When GdCuW2O8 (P-1) is calculated with r2SCAN+U, from the elastic constants, the polycrystalline P-wave velocity VP is 4.50 km s⁻¹, the polycrystalline shear wave velocity vs is 2.32 km s⁻¹ and the elastic Debye temperature is 330 K. We ran an optimally tuned hybrid (PBE-based, with a spin-orbit correction) on ZnAl2GeN4 (I-42m) and found that its theoretical Eg,dir − Eg,fund (OT hybrid functional) is 0.00 eV. We ran DFT (r2SCAN) on the Hf2InN(10-12) surface (P63/mmc) and found that its surface energy σ is 1.69 J/m2. When Lu3BO6 (Cmc21) is calculated with Boltzmann equation in r2SCAN, the coherence fraction κC/(κP + κC) at 300 K from r2SCAN BTE calculations is 6.59 %, the ratio of the largest to the smallest principal lattice thermal conductivity at 300 K calculated with r2SCAN is 2.4, the lattice thermal conductivity along the least conductive direction at 300 K (r2SCAN) is 3.27 W/m·K, the mean relative phonon linewidth at 300 K (r2SCAN) is 1.6 % and the mean κ_lat at T = 300 K obtained by solving the phonon Boltzmann equation with r2SCAN force constants is 5.32 W/m·K. When Ti3CdC2 (P63/mmc) is calculated with DFT (r2SCAN), the electron–phonon coupling constant times mean square phonon energy (r2SCAN, including any spin–orbit correction) is 376 meV² and the electron-phonon-coupling-weighted log-average phonon energy is 29.0 meV. When Li2BaPb3 (P6/mmm) is calculated with Meep, on r2SCAN, the WGP ER (λ = 248 nm) is 20.0 dB and the transmission of the wire grid at 248 nm is 46 %. When YZr2N3 (P-3m1) (spin-orbit: if heavy) is calculated with anisotropic Eliashberg theory in r2SCAN, the r2SCAN superconducting critical temperature from the anisotropic Eliashberg equations with any spin–orbit coupling (SOC) correction applied is 6.5 K. We ran hybrid DFT (HSE06) on Cd2ZnSe2S (Cmc21) and found that its κL along the highest-κL direction (BTE, HSE06, 300 K) is 6.43 W/m·K.